{"formula": "tetragonal BaSrTi2O6(100) [perovskite (110)]/rhombohedral RbLaO2(10-14)", "xc": "r2SCAN+rVV10", "separation work [J/m^2]": 0.53, "shortest nearest-neighbour distance across the interface [Å]": 2.57, "interfacial dipole [eV]": 1.28}
{"formula": "orthorhombic BaPdS2(110)/hexagonal WS2(0001)", "xc": "r2SCAN+rVV10", "separation work [J/m^2]": 0.38, "shortest nearest-neighbour distance across the interface [Å]": 3.32, "interfacial dipole [eV]": -0.82}